formula & symmetry & theory & result \\
\hline
α-zirconium nitride chloride & Pmmn & r²SCAN+rVV10 & hole eff. mass (a direction) 0.38 mₑ; hole effective mass along b 0.77 mₑ; hole effective mass along the c axis 46 mₑ \\
C$_{6}$H$_{8}$N$_{4}$O$_{4}$ & Cc & r²SCAN+rVV10 & hole effective mass along a direction 9° from [101] 5.8 mₑ; hole effective mass along a direction 22° from [10−1] 15 mₑ \\
RbGa(SeO$_{4}$)$_{2}$ & C2/m & r2SCAN meta-GGA & hole effective mass along b 1.6 mₑ; hole effective mass along a direction 6° from [10−1] 5.8 mₑ; hole effective mass along a direction 6° from [101] 18 mₑ \\
apatite-type Pb$_{5}$V$_{3}$O$_{12}$F & - & r2SCAN meta-GGA & effective mass of holes in the a–b plane 24 mₑ; hole effective mass along the c axis 1.9 mₑ \\
PtAlTaO6 & P42nm & r2SCAN meta-GGA & effective mass of holes in the a–b plane 2.0 mₑ; hole effective mass along the c axis 22 mₑ \\
BaCu2SnS4 & P3121 & r2SCAN meta-GGA & effective mass of holes in the a–b plane 0.90 mₑ; hole effective mass along the c axis 3.4 mₑ \\
Na$_{3}$U$_{2}$VS$_{6}$ & C2/m & r2SCAN meta-GGA & hole eff. mass (a direction) 3.7 mₑ; hole effective mass along b 8.1 mₑ \\
C6H8IN3O2 & P-1 & r²SCAN+rVV10 & hole effective mass m$_{h}$* at 6° from the b* axis 2.3 mₑ; hole effective mass at 28° from the a* axis 8.7 mₑ; hole effective mass along a direction 8° from [101] 13 mₑ \\
CuICl & P-1 & r²SCAN+rVV10 & hole effective mass at 9 degrees from the crystallographic c direction 1.2 mₑ; hole effective mass along a direction 17° from [1−10] 2.6 mₑ; hole effective mass along a direction 25° from [11−1] 14 mₑ \\
SmCuO2 & R-3m & r2SCAN meta-GGA & effective mass of holes in the a–b plane 3.7 mₑ; hole effective mass along the c axis 1.7 mₑ \\
KNaTiO$_{3}$ & C2/c & r2SCAN meta-GGA & effective mass of holes at 6° to the ab-plane normal 1.7 mₑ; hole effective mass at 6° from the a axis 2.2 mₑ; hole effective mass along b 47 mₑ \\
C13H8AuN3S2 & C2, No. 5 & r²SCAN+rVV10 & hole effective mass along b 1.6 mₑ \\
PuClF$_{2}$ & Cmcm & r2SCAN meta-GGA & hole effective mass along b 19 mₑ; hole effective mass along the c axis 25 mₑ \\
CoV3Sb2(PO4)6 & P1 & r²SCAN+U & hole effective mass along a direction 7° from [1−11] 5.1 mₑ; hole effective mass along a direction 5° from [11−1] 7.0 mₑ; hole effective mass along a direction 5° from [1−1−1] 14 mₑ \\
Sr$_{2}$ZnBi$_{2}$ & Cmc2$_{1}$ & r²SCAN+rVV10 & hole eff. mass (a direction) 0.31 mₑ; hole effective mass along b 0.55 mₑ; hole effective mass along the c axis 0.56 mₑ \\
tin(IV) iodate & P-1 & r²SCAN+rVV10 & hole effective mass along a direction 14° from [10−1] 1.6 mₑ; m$_{h}$* (25° from b) 2.4 mₑ; hole effective mass at 30° from the a axis 4.8 mₑ \\
LiPaS$_{3}$ & C2/m & r²SCAN+rVV10 & hole effective mass along b 1.3 mₑ; hole effective mass at 11° from the a* axis 1.6 mₑ; hole effective mass at 11 degrees from the crystallographic c direction 2.6 mₑ \\
Li$_{4}$CoPtO$_{6}$ & C2 & r²SCAN+U & hole effective mass along the c axis 2.8 mₑ; hole effective mass along b 2.9 mₑ; hole effective mass along a* 3.2 mₑ \\
C10H18MnN2O8 & P21/c & r²SCAN+rVV10 & hole effective mass along b 6.7 mₑ \\
BaSi$_{2}$O$_{2}$N$_{2}$ & Pbcn & r2SCAN meta-GGA & hole eff. mass (a direction) 2.1 mₑ; hole effective mass along b 2.6 mₑ; hole effective mass along the c axis 2.8 mₑ \\
KCeSeS & R3m & r²SCAN+rVV10 & effective mass of holes in the a–b plane 25 mₑ \\
C18H28F6O6Zn & P-1 & r²SCAN+rVV10 & hole effective mass along a direction 7° from [11−1] 8.2 mₑ; hole effective mass at 24° from the a axis 38 mₑ \\
Rb$_{3}$KTl$_{2}$I$_{6}$ & C2/m & r²SCAN+rVV10 & hole effective mass at 5° from the a* axis 4.1 mₑ; hole effective mass along b 5.1 mₑ; hole effective mass at 5 degrees from the crystallographic c direction 6.3 mₑ \\
Ba2CdPuO6 & P21/c & r2SCAN meta-GGA & effective mass of holes at 6° to the ab-plane normal 12 mₑ; hole effective mass along b 22 mₑ; hole effective mass at 6° from the a axis 26 mₑ \\
Ag$_{2}$HfF$_{6}$ & C2/c & r2SCAN meta-GGA & hole effective mass along a direction 3° from [101] 4.7 mₑ; hole effective mass along b 7.4 mₑ \\
SrErF5 & C2/c & r2SCAN meta-GGA & hole effective mass at 21° from the a axis 2.2 mₑ; hole effective mass along a direction 14° from [101] 5.4 mₑ; hole effective mass along b 10 mₑ \\
Ca3Sn2S7 & P63 & r²SCAN+rVV10 & effective mass of holes in the a–b plane 30 mₑ; hole effective mass along the c axis 1.5 mₑ \\
AgMgInSe$_{3}$ & Cm & r²SCAN+rVV10 & hole effective mass along b 0.30 mₑ; hole effective mass at 2 degrees from the crystallographic c direction 2.6 mₑ; hole effective mass at 2° from the a* axis 13 mₑ \\
LuMnF7 & P21/m & r²SCAN+U & hole effective mass at 2 degrees from the crystallographic c direction 12 mₑ; hole effective mass along b 13 mₑ; hole effective mass at 2° from the a* axis 17 mₑ \\
BaTmCo$_{4}$O$_{7}$ & P1 & r²SCAN+U & hole effective mass m$_{h}$* at 10° from the b* axis 3.8 mₑ; hole effective mass at 11° from the a axis 7.5 mₑ; hole effective mass at 2 degrees from the crystallographic c direction 40 mₑ \\
BaLaCuS$_{3}$ & Pnma & r²SCAN+rVV10 & hole effective mass along b 0.78 mₑ; hole effective mass along the c axis 13 mₑ; hole eff. mass (a direction) 25 mₑ \\
K3Nd2TmSe6 & C2/m & r²SCAN+rVV10 & hole eff. mass (a direction) 0.53 mₑ; hole effective mass along b 0.53 mₑ; hole effective mass perpendicular to the ab plane 2.8 mₑ \\